DFT results

β-Si3N4(0001) with F and NH coverages of 6.0 and 6.0 nm⁻², respectively, etch step (*N)SiF3 + *Si-F → *N-*Si + SiF4(g), where the two that stay were already bonded before the step (SiF4 leaving, with a neighbour's F; once the site has reacted with 2 HF), surface area of 1.50 nm² per cell
functional: ωB97M-V//r²SCAN+rVV10
remark: r2SCAN+rVV10 missed its lab check on barriers; a higher saddle may lie on the way; the product is barely a minimum; the saddle covers only part of the step
reverse activation barrier relative to the adsorbed products: 0.01 eV